First-principles data

According to r2SCAN meta-GGA, the (11-1) facet of ScSbO4 [P21/c, No. 14] has an ionization energy of 7.8 eV.

According to r2SCAN+U, Li5CuP2O8 [P21/m, No. 11] has a density of 2.98 g/cm³ and an energy above competing phases of 14 meV/atom.

At the r2SCAN+rVV10 level, WAlB [Cmcm] shows a volume of 11 Å³ per atom.

At the r2SCAN meta-GGA level, the (213) facet of Ni2LaB2C [I4/mmm, No. 139] (no spin) shows a work function of 3.2 eV.

According to r2SCAN+rVV10, TiSeS [P63mc, No. 186] (no spin) has a volume of 20 Å³ per atom.

At the r2SCAN meta-GGA level, Mn2CoN3 [Imm2, No. 44] shows a mean ε2 of the transitions between bands from 800 to 2500 nm of 23.5, a mean absorption of a small sphere in water from 700 to 1350 nm of 7.4 μm² per μm³ and a mean absorption of a small sphere in water from 400 to 700 nm of 16.6 μm² per μm³.

According to r2SCAN, Reuss's bound at 300 K, NbTbO4 [P2/c, No. 13] has a Reuss bulk modulus at 300 K by r2SCAN of 157.2 GPa.

According to r2SCAN meta-GGA, 2H-AlCuO2 has a shear modulus of 89 GPa and a Young's modulus of 230 GPa.

According to HSE06 with spin-orbit coupling, CdPb2S3 [P-3m1, No. 164] has an excess of the least direct gap over the band gap by HSE06 with spin-orbit coupling of 0.00 eV and a narrowing of HSE06's band gap by spin-orbit coupling of 0.33 eV.

According to r2SCAN+U, Cr3Nd2O12 [C2/c, No. 15] has a formation energy of -2.4 eV per atom.

According to r2SCAN+rVV10, In2Te5(I) [Cc, No. 9] has a formation energy of -0.3 eV per atom. Experimentally, In2Te5 (phase not stated) has a formation enthalpy of -191.7 kJ/mol.

At the r2SCAN meta-GGA level, the (11-2) facet of Fe2Ca11N10 [Cm, No. 8] (remark: may be polar) shows a surface energy of 0.9 J/m².

At the r2SCAN+D4 with the gap of HSE06, with independent particles level, ZrMgTe2I2 [P-3m1, No. 164] (gap: HSE06, wavelength: 193, period: 100, width: 30, height: 150) shows a film's refractive index n at 193 nm of 2.38 and a film's extinction coefficient k at 193 nm of 1.36.

According to r2SCAN+U, MnSnGeO5 [P-1] has a density of 5.22 g/cm³.

At the r2SCAN meta-GGA level, GaAl4N5 [R3m] shows a shear modulus of 127 GPa and a Young's modulus of 317 GPa.

At the r2SCAN meta-GGA level, Pd3Ca6BaO12 [C2, No. 5] shows a magnetic moment of 0.0 μB per atom.

At the r2SCAN meta-GGA level, GaInFe4Ta2 [P4/mmm, No. 123] shows a magnetic moment of 0.0 μB per atom.

At the r2SCAN+rVV10 level, In3Te2Se2 [C2/m, No. 12] shows a computed band gap of 0.0 eV.

At the r2SCAN meta-GGA level, Cs2AgIn3Te6 [C2/c] shows a magnetic moment of 0.0 μB per atom.

According to r2SCAN+rVV10, the (100) surface of SbOF [P21/c] has a surface energy of 0.2 J/m².

At the r2SCAN, with a whole hole level, Ba2Hf2O2F10 [C2/m, No. 12] (element: O, hole: whole) shows a first inflection of the O K edge with a whole hole of 531.6 eV, a first peak of the O K edge with a whole hole of 532.0 eV, a cross-section at the first peak of the O K edge with a whole hole of 4.408 Mb and a tallest peak of the O K edge with a whole hole of 532.0 eV.

At the Eliashberg theory (on r2SCAN's linear response, with PBEsol's spin-orbit correction) level, CuNbHf [P4/nmm, No. 129] (spin-orbit: if heavy) shows a superconducting temperature by isotropic Eliashberg theory of 3.9 K, a superconducting temperature by anisotropic Eliashberg theory in r2SCAN, with any correction for spin-orbit coupling of 4.5 K, an electron-phonon coupling λ of 0.68, a logarithmic mean energy of the phonons that couple in r2SCAN, with any correction for spin-orbit coupling of 15.0 meV, a Sommerfeld coefficient γ in r2SCAN, with any correction for spin-orbit coupling of 9.20 mJ/(mol K²) and a London penetration depth without defects in r2SCAN, with any correction for spin-orbit coupling of 50 nm.

According to r2SCAN meta-GGA, Y5Cd2Bi [I4/mcm] has a shear modulus of 32 GPa and a Young's modulus of 82 GPa.

At the r2SCAN+rVV10 level, MgSn4Se5 [I4/m] shows a formation energy of -0.6 eV per atom.